Calculated properties

At the r2SCAN+U shifted to the HSE06 gap level, FrNiCoF6 (Imma) shows a computed absorption threshold measured from the band-gap energy of 0.21 eV, a direct-transition absorption onset at α = 10 × 10⁴ cm⁻¹ of 3.48 eV, a 589 nm absorption coefficient due to k-conserving transitions of 0.00 per μm and an ideal PCE at 0.5 μm absorber thickness (direct transitions only) of 11.1 %. According to r2SCAN shifted to the HSE06 gap, orthorhombic S3 Y2 (Pnma) has a computed absorption threshold measured from the band-gap energy of 0.69 eV, a direct-transition absorption onset at α = 10 × 10⁴ cm⁻¹ of 2.90 eV, a 589 nm absorption coefficient due to k-conserving transitions of 0.85 per μm and an ideal PCE at 0.5 μm absorber thickness (direct transitions only) of 13.7 %.